First-principles data

Task: estimate the RPBE on rescaled r2SCAN geometries result for the V_Ru–H complex in ruthenium dioxide (P4<sub>2</sub>/mnm) (H adjacent to 1 O) (remark: not checked against measurements; run without spin, though r2SCAN would give the crystal moments).
Answer: vacancy trapping energy of interstitial hydrogen neglecting zero-point energy (positive when trapping is favorable) 1.06 eV

Task: estimate the scalar-relativistic r2SCAN result for an isolated Se⁰–La⁰ atom pair (lowest electronic state found, unrestricted calculation).
Answer: total spin squared ⟨S²⟩ at an interatomic distance of 2.2 Å 0.75

Task: estimate the RPBE result for eta2-CuAl (C2/m) (remark: not checked against measurements).
Answer: e-ph coupling constant 0.221, transport electron–phonon coupling strength λ<sub>tr</sub>^xx, x along a 0.209, transport electron–phonon coupling strength λ<sub>tr</sub>^yy, y along b 0.206, λ<sub>tr</sub>,zz 0.226 and logarithmic average phonon frequency ω<sub>log</sub> 20.7 meV

Task: estimate the HSE06 on r2SCAN geometries result for an O atom (bonded to 2 In and 1 Zn; 2.78 Å from the defect) at an O vacancy holding two H (charge 0; as two H on metals; the missing O was bonded to 1 Ga and 3 Zn; nearest metals Zn at 1.7 Å, Zn at 1.9 Å, Zn at 1.9 Å, Ga at 2.4 Å and In at 3.5 Å) in amorphous In-Ga-Zn-O (In:Ga:Zn = 1:2:1) (remark: such values missed their lab check; a learned potential made the glass; includes a lasting rearrangement of the glass).
Answer: ¹⁷O NMR quadrupolar coupling parameter C_Q 5.81 MHz

Task: estimate the DFT (r2SCAN) result for Si-terminated fluorite CoSi2(111) under a thin melt-quenched TaN layer (layer of 44 atoms per nm², mean of 2 samples, cut with its top layer 0.77 Å above the next (Co) layer, 147 Å² surface cell) (remark: not checked against measurements; a learned potential made the layer).
Answer: fraction of reflected electrons with conserved in-plane wavevector 0.37 and interband reflection probability of electrons 0.51

Task: estimate the PBE0-D3(BJ)//ωB97X-D3(BJ) result for the gas-phase insertion Si(CH3)3(N(CH3)2) + SiF2 → CH3N(CH3)Si(CH3)2SiF2CH3.
Answer: reaction enthalpy ΔH<sub>r</sub> (298 K) -149.7 kJ mol⁻¹

Task: estimate the DFT (r2SCAN) result for Sr-Ti co-doped wurtzite AlN with 12.5% Sr and 12.5% Ti on the cation sites (cell and ions relaxed to zero stress, one Al<sub>36</sub>Sr<sub>6</sub>Ti<sub>6</sub>N<sub>48</sub> SQS cell, single ferroelectric domain) (remark: not checked against measurements).
Answer: elastic constant C<sub>11</sub> 288 GPa, elastic constant C<sub>12</sub> 129 GPa, elastic constant C<sub>13</sub> 105 GPa, elastic constant C<sub>33</sub> 279 GPa and elastic constant C<sub>44</sub> 85 GPa

Task: estimate the r2SCAN with HSE06 band edges result for W on Si's site in diamond cubic Si (Fd-3m) (remark: spin-orbit coupling matters here, and is left out; less sure for a partly filled d or f shell; a charge may not be stable).
Answer: (0/-) level relative to the valence band maximum 1.09 eV and (0/-) level's depth below the conduction band minimum 0.05 eV